First-principles data

Within r²SCAN, FrNb3O8 (P2_1/m, No. 11) (temperature: 300) is found to have a LTC in the direction of easiest heat flow at 300 K from the phonon Boltzmann equation at the r2SCAN level of 1.76 W/m-K, an average lattice thermal conductivity κL at 300 K without isotope scattering (Boltzmann transport equation, r2SCAN) of 1.23 W/m-K, a r2SCAN BTE 4ph share of heat-carrying phonon scattering at T = 300 K of 13.4 %, a thermal-conductivity-weighted median phonon mean free path at 300 K from r2SCAN BTE calculations of 6.6 nm, an a-axis lattice thermal conductivity at 300 K (r2SCAN, phonon BTE) of 0.59 W/m-K and a r2SCAN lattice thermal conductivity κL in the b direction at 300 K from the phonon Boltzmann equation of 1.33 W/m-K. Within r²SCAN+rVV10, famatinite In0.25Ga0.75As (temperature: 300) is found to have a LTC in the direction of easiest heat flow at 300 K from the phonon Boltzmann equation at the r2SCAN level of 22.45 W/m-K, an average lattice thermal conductivity κL at 300 K without isotope scattering (Boltzmann transport equation, r2SCAN) of 22.13 W/m-K, a r2SCAN BTE 4ph share of heat-carrying phonon scattering at T = 300 K of 10.1 %, a thermal-conductivity-weighted median phonon mean free path at 300 K from r2SCAN BTE calculations of 253.4 nm, an a-axis lattice thermal conductivity at 300 K (r2SCAN, phonon BTE) of 22.45 W/m-K and a r2SCAN lattice thermal conductivity κL in the b direction at 300 K from the phonon Boltzmann equation of 22.45 W/m-K. Within r²SCAN+rVV10, GaIn3LiP3STe (Imm2, No. 44) (temperature: 300) is found to have a LTC in the direction of easiest heat flow at 300 K from the phonon Boltzmann equation at the r2SCAN level of 15.81 W/m-K, an average lattice thermal conductivity κL at 300 K without isotope scattering (Boltzmann transport equation, r2SCAN) of 11.05 W/m-K, a r2SCAN BTE 4ph share of heat-carrying phonon scattering at T = 300 K of 21.0 %, a thermal-conductivity-weighted median phonon mean free path at 300 K from r2SCAN BTE calculations of 68.9 nm, an a-axis lattice thermal conductivity at 300 K (r2SCAN, phonon BTE) of 13.59 W/m-K and a r2SCAN lattice thermal conductivity κL in the b direction at 300 K from the phonon Boltzmann equation of 15.81 W/m-K. Within r²SCAN, As2CdMg2 (I4_1/acd, No. 142) (temperature: 300) is found to have a LTC in the direction of easiest heat flow at 300 K from the phonon Boltzmann equation at the r2SCAN level of 1.11 W/m-K, an average lattice thermal conductivity κL at 300 K without isotope scattering (Boltzmann transport equation, r2SCAN) of 1.07 W/m-K, a r2SCAN BTE 4ph share of heat-carrying phonon scattering at T = 300 K of 11.9 %, a thermal-conductivity-weighted median phonon mean free path at 300 K from r2SCAN BTE calculations of 55.3 nm, an a-axis lattice thermal conductivity at 300 K (r2SCAN, phonon BTE) of 1.11 W/m-K and a r2SCAN lattice thermal conductivity κL in the b direction at 300 K from the phonon Boltzmann equation of 1.11 W/m-K. Within r²SCAN, CuHfS3Tl (P2_1/m, No. 11) (temperature: 300) is found to have a LTC in the direction of easiest heat flow at 300 K from the phonon Boltzmann equation at the r2SCAN level of 1.89 W/m-K, an average lattice thermal conductivity κL at 300 K without isotope scattering (Boltzmann transport equation, r2SCAN) of 1.15 W/m-K, a r2SCAN BTE 4ph share of heat-carrying phonon scattering at T = 300 K of 20.0 %, a thermal-conductivity-weighted median phonon mean free path at 300 K from r2SCAN BTE calculations of 8.1 nm, an a-axis lattice thermal conductivity at 300 K (r2SCAN, phonon BTE) of 0.65 W/m-K and a r2SCAN lattice thermal conductivity κL in the b direction at 300 K from the phonon Boltzmann equation of 1.89 W/m-K. Within r²SCAN+rVV10, IPZn2 (Pna2_1, No. 33) (temperature: 300) is found to have a LTC in the direction of easiest heat flow at 300 K from the phonon Boltzmann equation at the r2SCAN level of 1.13 W/m-K, an average lattice thermal conductivity κL at 300 K without isotope scattering (Boltzmann transport equation, r2SCAN) of 1.06 W/m-K, a r2SCAN BTE 4ph share of heat-carrying phonon scattering at T = 300 K of 22.2 %, a thermal-conductivity-weighted median phonon mean free path at 300 K from r2SCAN BTE calculations of 9.7 nm, an a-axis lattice thermal conductivity at 300 K (r2SCAN, phonon BTE) of 1.00 W/m-K and a r2SCAN lattice thermal conductivity κL in the b direction at 300 K from the phonon Boltzmann equation of 1.01 W/m-K. Within r²SCAN+rVV10, AuInTe4Zn2 (Pc, No. 7) (temperature: 300) is found to have a LTC in the direction of easiest heat flow at 300 K from the phonon Boltzmann equation at the r2SCAN level of 0.95 W/m-K, an average lattice thermal conductivity κL at 300 K without isotope scattering (Boltzmann transport equation, r2SCAN) of 0.84 W/m-K, a r2SCAN BTE 4ph share of heat-carrying phonon scattering at T = 300 K of 29.8 %, a thermal-conductivity-weighted median phonon mean free path at 300 K from r2SCAN BTE calculations of 16.6 nm, an a-axis lattice thermal conductivity at 300 K (r2SCAN, phonon BTE) of 0.95 W/m-K and a r2SCAN lattice thermal conductivity κL in the b direction at 300 K from the phonon Boltzmann equation of 0.74 W/m-K. LaNaO6SrZn3 (Pna2_1, No. 33) was studied in r²SCAN, where its LTC in the direction of easiest heat flow at 300 K from the phonon Boltzmann equation at the r2SCAN level equals 2.52 W/m-K. Within r²SCAN+rVV10, C3Lu4 (I-43d, No. 220) (temperature: 300) is found to have a LTC in the direction of easiest heat flow at 300 K from the phonon Boltzmann equation at the r2SCAN level of 6.31 W/m-K, an average lattice thermal conductivity κL at 300 K without isotope scattering (Boltzmann transport equation, r2SCAN) of 6.36 W/m-K, a r2SCAN BTE 4ph share of heat-carrying phonon scattering at T = 300 K of 17.4 %, a thermal-conductivity-weighted median phonon mean free path at 300 K from r2SCAN BTE calculations of 13.3 nm, an a-axis lattice thermal conductivity at 300 K (r2SCAN, phonon BTE) of 6.31 W/m-K and a r2SCAN lattice thermal conductivity κL in the b direction at 300 K from the phonon Boltzmann equation of 6.31 W/m-K. Within r²SCAN+rVV10, Mo2O8Sn (P2_1/c, No. 14) (temperature: 300) is found to have a LTC in the direction of easiest heat flow at 300 K from the phonon Boltzmann equation at the r2SCAN level of 8.87 W/m-K, an average lattice thermal conductivity κL at 300 K without isotope scattering (Boltzmann transport equation, r2SCAN) of 5.87 W/m-K, a r2SCAN BTE 4ph share of heat-carrying phonon scattering at T = 300 K of 6.0 %, a thermal-conductivity-weighted median phonon mean free path at 300 K from r2SCAN BTE calculations of 33.9 nm, an a-axis lattice thermal conductivity at 300 K (r2SCAN, phonon BTE) of 1.56 W/m-K and a r2SCAN lattice thermal conductivity κL in the b direction at 300 K from the phonon Boltzmann equation of 7.05 W/m-K. MnGeO4 (Cmmm) (temperature: 300) was studied in r²SCAN (remark: without scattering by spins), where its LTC in the direction of easiest heat flow at 300 K from the phonon Boltzmann equation at the r2SCAN level equals 65.12 W/m-K, its average lattice thermal conductivity κL at 300 K without isotope scattering (Boltzmann transport equation, r2SCAN) equals 47.26 W/m-K, its a-axis lattice thermal conductivity at 300 K (r2SCAN, phonon BTE) equals 32.30 W/m-K, its r2SCAN lattice thermal conductivity κL in the b direction at 300 K from the phonon Boltzmann equation equals 39.73 W/m-K and its lattice thermal conductivity κL in the c direction at 300 K from the phonon BTE with the r2SCAN functional equals 65.12 W/m-K. Within r²SCAN, argutite (germanium(IV) oxide) is found to have a LTC in the direction of easiest heat flow at 300 K from the phonon Boltzmann equation at the r2SCAN level of 62.30 W/m-K. Within r²SCAN, Hf2Ti3GeO12 (P-1) (temperature: 300) is found to have a LTC in the direction of easiest heat flow at 300 K from the phonon Boltzmann equation at the r2SCAN level of 3.61 W/m-K, an average lattice thermal conductivity κL at 300 K without isotope scattering (Boltzmann transport equation, r2SCAN) of 2.79 W/m-K, a r2SCAN BTE 4ph share of heat-carrying phonon scattering at T = 300 K of 7.0 %, a thermal-conductivity-weighted median phonon mean free path at 300 K from r2SCAN BTE calculations of 9.9 nm, an a-axis lattice thermal conductivity at 300 K (r2SCAN, phonon BTE) of 2.29 W/m-K and a r2SCAN lattice thermal conductivity κL in the b direction at 300 K from the phonon Boltzmann equation of 3.60 W/m-K. Within r²SCAN+rVV10, BeMgS4Zn2 (I-42m, No. 121) (temperature: 300) is found to have a LTC in the direction of easiest heat flow at 300 K from the phonon Boltzmann equation at the r2SCAN level of 18.60 W/m-K, an average lattice thermal conductivity κL at 300 K without isotope scattering (Boltzmann transport equation, r2SCAN) of 18.76 W/m-K, a r2SCAN BTE 4ph share of heat-carrying phonon scattering at T = 300 K of 8.4 %, a thermal-conductivity-weighted median phonon mean free path at 300 K from r2SCAN BTE calculations of 157.7 nm, an a-axis lattice thermal conductivity at 300 K (r2SCAN, phonon BTE) of 18.60 W/m-K and a r2SCAN lattice thermal conductivity κL in the b direction at 300 K from the phonon Boltzmann equation of 18.60 W/m-K. Within r²SCAN, ordered Sr0.5Ca0.5O (R-3m, No. 166) (temperature: 300, grain: 20) is found to have a LTC in the direction of easiest heat flow at 300 K from the phonon Boltzmann equation at the r2SCAN level of 8.60 W/m-K, an average lattice thermal conductivity κL at 300 K without isotope scattering (Boltzmann transport equation, r2SCAN) of 8.57 W/m-K, a r2SCAN BTE 4ph share of heat-carrying phonon scattering at T = 300 K of 6.9 %, a thermal-conductivity-weighted median phonon mean free path at 300 K from r2SCAN BTE calculations of 32.5 nm, an a-axis lattice thermal conductivity at 300 K (r2SCAN, phonon BTE) of 8.60 W/m-K and a r2SCAN lattice thermal conductivity κL in the b direction at 300 K from the phonon Boltzmann equation of 8.60 W/m-K. Within r²SCAN, BaCu2O4 (I4_1/a, No. 88) (temperature: 300) is found to have a LTC in the direction of easiest heat flow at 300 K from the phonon Boltzmann equation at the r2SCAN level of 7.92 W/m-K, an average lattice thermal conductivity κL at 300 K without isotope scattering (Boltzmann transport equation, r2SCAN) of 7.58 W/m-K, a r2SCAN BTE 4ph share of heat-carrying phonon scattering at T = 300 K of 5.4 %, a thermal-conductivity-weighted median phonon mean free path at 300 K from r2SCAN BTE calculations of 50.0 nm, an a-axis lattice thermal conductivity at 300 K (r2SCAN, phonon BTE) of 7.92 W/m-K and a r2SCAN lattice thermal conductivity κL in the b direction at 300 K from the phonon Boltzmann equation of 7.92 W/m-K. full-Heusler Fe2SiTi (temperature: 300) was studied in r²SCAN, where its LTC in the direction of easiest heat flow at 300 K from the phonon Boltzmann equation at the r2SCAN level equals 78.60 W/m-K, its average lattice thermal conductivity κL at 300 K without isotope scattering (Boltzmann transport equation, r2SCAN) equals 99.15 W/m-K, its r2SCAN BTE 4ph share of heat-carrying phonon scattering at T = 300 K equals 7.0 %, its thermal-conductivity-weighted median phonon mean free path at 300 K from r2SCAN BTE calculations equals 55.5 nm, its a-axis lattice thermal conductivity at 300 K (r2SCAN, phonon BTE) equals 78.60 W/m-K and its r2SCAN lattice thermal conductivity κL in the b direction at 300 K from the phonon Boltzmann equation equals 78.60 W/m-K. tristrontium tungstate (P2_1/c, No. 14) (temperature: 300) was studied in r²SCAN, where its LTC in the direction of easiest heat flow at 300 K from the phonon Boltzmann equation at the r2SCAN level equals 1.93 W/m-K, its average lattice thermal conductivity κL at 300 K without isotope scattering (Boltzmann transport equation, r2SCAN) equals 1.78 W/m-K, its r2SCAN BTE 4ph share of heat-carrying phonon scattering at T = 300 K equals 19.0 %, its thermal-conductivity-weighted median phonon mean free path at 300 K from r2SCAN BTE calculations equals 13.6 nm, its a-axis lattice thermal conductivity at 300 K (r2SCAN, phonon BTE) equals 1.69 W/m-K and its r2SCAN lattice thermal conductivity κL in the b direction at 300 K from the phonon Boltzmann equation equals 1.73 W/m-K. Within r²SCAN, Cs2AgAl3Te6 (C2/c) (temperature: 300) is found to have a LTC in the direction of easiest heat flow at 300 K from the phonon Boltzmann equation at the r2SCAN level of 0.59 W/m-K, an average lattice thermal conductivity κL at 300 K without isotope scattering (Boltzmann transport equation, r2SCAN) of 0.47 W/m-K, a r2SCAN BTE 4ph share of heat-carrying phonon scattering at T = 300 K of 16.5 %, a thermal-conductivity-weighted median phonon mean free path at 300 K from r2SCAN BTE calculations of 24.8 nm, an a-axis lattice thermal conductivity at 300 K (r2SCAN, phonon BTE) of 0.59 W/m-K and a r2SCAN lattice thermal conductivity κL in the b direction at 300 K from the phonon Boltzmann equation of 0.57 W/m-K. Within r²SCAN, double perovskite Sr2AlTaO6 (Fm-3m) (temperature: 300) is found to have a LTC in the direction of easiest heat flow at 300 K from the phonon Boltzmann equation at the r2SCAN level of 9.27 W/m-K, an average lattice thermal conductivity κL at 300 K without isotope scattering (Boltzmann transport equation, r2SCAN) of 9.29 W/m-K, a r2SCAN BTE 4ph share of heat-carrying phonon scattering at T = 300 K of 16.6 %, a thermal-conductivity-weighted median phonon mean free path at 300 K from r2SCAN BTE calculations of 7.2 nm, an a-axis lattice thermal conductivity at 300 K (r2SCAN, phonon BTE) of 9.27 W/m-K and a r2SCAN lattice thermal conductivity κL in the b direction at 300 K from the phonon Boltzmann equation of 9.27 W/m-K. As2MgO6 (P-31m, No. 162) (temperature: 300) was studied in r²SCAN, where its LTC in the direction of easiest heat flow at 300 K from the phonon Boltzmann equation at the r2SCAN level equals 24.82 W/m-K, its average lattice thermal conductivity κL at 300 K without isotope scattering (Boltzmann transport equation, r2SCAN) equals 19.85 W/m-K, its r2SCAN BTE 4ph share of heat-carrying phonon scattering at T = 300 K equals 3.9 %, its thermal-conductivity-weighted median phonon mean free path at 300 K from r2SCAN BTE calculations equals 45.5 nm, its a-axis lattice thermal conductivity at 300 K (r2SCAN, phonon BTE) equals 24.82 W/m-K and its r2SCAN lattice thermal conductivity κL in the b direction at 300 K from the phonon Boltzmann equation equals 24.82 W/m-K. monoclinic GaAlO3 (C2/m) (temperature: 300) was studied in r²SCAN, where its LTC in the direction of easiest heat flow at 300 K from the phonon Boltzmann equation at the r2SCAN level equals 37.10 W/m-K, its average lattice thermal conductivity κL at 300 K without isotope scattering (Boltzmann transport equation, r2SCAN) equals 26.85 W/m-K, its r2SCAN BTE 4ph share of heat-carrying phonon scattering at T = 300 K equals 3.0 %, its thermal-conductivity-weighted median phonon mean free path at 300 K from r2SCAN BTE calculations equals 74.0 nm, its a-axis lattice thermal conductivity at 300 K (r2SCAN, phonon BTE) equals 19.23 W/m-K and its r2SCAN lattice thermal conductivity κL in the b direction at 300 K from the phonon Boltzmann equation equals 37.10 W/m-K. Within r²SCAN, Hf2IrCuSn2 (I-42d) (temperature: 300) is found to have a LTC in the direction of easiest heat flow at 300 K from the phonon Boltzmann equation at the r2SCAN level of 9.08 W/m-K, an average lattice thermal conductivity κL at 300 K without isotope scattering (Boltzmann transport equation, r2SCAN) of 9.16 W/m-K, a r2SCAN BTE 4ph share of heat-carrying phonon scattering at T = 300 K of 2.8 %, a thermal-conductivity-weighted median phonon mean free path at 300 K from r2SCAN BTE calculations of 82.4 nm, an a-axis lattice thermal conductivity at 300 K (r2SCAN, phonon BTE) of 9.08 W/m-K and a r2SCAN lattice thermal conductivity κL in the b direction at 300 K from the phonon Boltzmann equation of 9.08 W/m-K. calcium zirconium borate (R-3, No. 148) was studied in r²SCAN, where its LTC in the direction of easiest heat flow at 300 K from the phonon Boltzmann equation at the r2SCAN level equals 7.92 W/m-K and its κ_lat/α_linear (r2SCAN, 300 K) equals 1.20 MW/m.